Computed values

Crystal & Space group & Case & Functional & Remark & Result \\
\hline
B2 potassium fluoride & - & substitutional sulfur impurity at the fluorine site, 1 out of 16 & GGA-PBEsol & - & M_tot per cell 0.999 μB; maximum local spin moment 0.481 μB \\
cubic calcium metasilicate perovskite & Pm-3m & substitutional bismuth impurity at the silicon site, 1 out of 8 & r²SCAN & - & M_tot per cell 0.926 μB; maximum local spin moment 0.212 μB \\
hexagonal-diamond germanium & - & substitutional nickel atom, 1 out of 48 & HSE & doubtful & M_tot per cell 0.250 μB; maximum local spin moment 0.560 μB \\
trigonal NaFeAlH6 & P312 & neutral interstitial fluorine, simulation box of 72 atoms & r²SCAN & - & M_tot per cell 1 μB \\
α-nickel molybdate & - & substitutional niobium impurity at the molybdenum site (site 1 of 2), 1 out of 4 & LDA+U+SOC & - & M_tot per cell 6.976 μB; maximum local spin moment 1.740 μB; largest single-atom μ_orb (magnitude) 0.240 μB \\
rhombohedral H4MnAs3NS6 & R3 & substitutional phosphorus impurity at the nitrogen site, 1 out of 4 & r²SCAN+rVV10 & - & M_tot per cell 20 μB; maximum local spin moment 4.447 μB \\
RbTlS5 & Cm & neutral Tl vacancy, 28-atom cell & r²SCAN+D3(BJ)-ATM & - & M_tot per cell 1 μB; maximum local spin moment 0.163 μB \\
NiAs-type magnesium selenide & - & neutral magnesium vacancy, simulation box of 36 atoms & LAK & doubtful: the moment doesn't fit the electron count, so bands are partly filled on this k-mesh & M_tot per cell 1.36 μB; maximum local spin moment 0.117 μB \\
monoclinic P2Se & P21/m & substitutional antimony impurity at the selenium site, 1 out of 8 & r²SCAN+D3(BJ) & - & M_tot per cell 0.951 μB; maximum local spin moment 0.235 μB \\
Al7As2Sb5 & P1 & neutral Sb vacancy (site 4 of 5), 42-atom cell & HSEsol & doubtful & M_tot per cell 0.500 μB; maximum local spin moment 0.063 μB \\
cubic IrNi7 & Fm-3m & substitutional indium impurity at the iridium site, 1 out of 4 & SOGGA & doubtful & M_tot per cell 18.74 μB \\
orthorhombic Ag3TaSe2Te2 & Cmm2 & substitutional bromine impurity at the tellurium site, 1 out of 8 & r²SCAN+D3(BJ)-ATM & - & M_tot per cell 1 μB; maximum local spin moment 0.483 μB \\